First-principles data

| Compound | Symmetry | Method | Atomic volume [Å³ per atom] |
|---|---|---|---|
| LuAlNb2O8 | Cm, monoclinic | r²SCAN | 13.4 |